Task: estimate the rev-vdW-DF2 result for surface Al–N(CH₃)₂ bond scission, Al(N(CH₃)₂)3I* → Al(N(CH₃)₂)2I* + N(CH₃)₂*, on the Al-terminated (110) surface of D023 ZrAl₃.
Answer: dTS(Al-N), breaking bond 2.73 angstrom, magnitude of the TS imaginary frequency with the slab atoms held fixed 69 cm-1, net Bader charge of the adsorbate at the transition state -1.65 e and zero-point vibrational energy correction to the forward reaction barrier -0.03 eV

Task: estimate the rev-vdW-DF2 result for Al(iPr-amd)(C₂H₅)* → Al(C₂H₅)* + iPr-amd* over Al-terminated Ni₂Al₃(10-11) (iPr-amd: N,N'-diisopropylacetamidinate).
Answer: dTS(Al-N), breaking bond 2.73 angstrom, magnitude of the TS imaginary frequency with the slab atoms held fixed 57 cm-1, net Bader charge of the adsorbate at the transition state -1.27 e and zero-point vibrational energy correction to the forward reaction barrier 0.00 eV

Q: What does rev-vdW-DF2 give for Al(N(CH₃)₂)* + H* → Al* + HN(CH₃)₂* on Al/Ru-terminated RuAl(110) (remark: the saddle is only one stage's, and another may be higher; DFT didn't follow the whole path)?
A: The dTS(Al-N), breaking bond is 1.97 angstrom, the N-H bond length in the transition state (forming bond) is 1.51 angstrom, the magnitude of the TS imaginary frequency with the slab atoms held fixed is 1296 cm-1, the net Bader charge of the adsorbate at the transition state is 0.88 e and the zero-point vibrational energy correction to the forward reaction barrier is -0.05 eV.